| compound | system | functional | remark | ΔSBH_n (top interface, relative to unmodified) [eV] |
|---|---|---|---|---|
| a shorted capacitor of wurtzite Al0.67Sc0.33N (0001) between Ti-ended TiN(111) electrodes | 8 cation planes thick, ordered alloy with zigzag chains of the rarer cation, rock-salt TiN strained to fit the film, abrupt single-domain model, with Mo in place of the metal of the electrode's first plane at its top interface, polarized toward the top interface | LDA on r2SCAN+rVV10 geometries | not checked against measurements; the electrode is strained by up to 5.6% | -0.10 |
| a shorted capacitor of polar (Pca21) Hf0.5Zr0.5O2 (111) between Ru(0001) electrodes | 6 cation planes thick, ordered alloy, hcp Ru strained to fit the film, abrupt single-domain model, polarization counted from cubic fluorite, with Mo in place of the metal of the electrode's first plane at its top interface, polarized away from the top interface | PBEsol on r2SCAN+rVV10 geometries | not checked against measurements | -0.58 |
| a shorted capacitor of wurtzite Al0.67Sc0.33N (0001) between Pt(111) electrodes | 8 cation planes thick, ordered alloy with zigzag chains of the rarer cation, fcc Pt strained to fit the film, abrupt single-domain model, with Ru in place of the metal of the electrode's first plane at its top interface, polarized toward the top interface | TASK on r2SCAN+rVV10 geometries | not checked against measurements | -0.46 |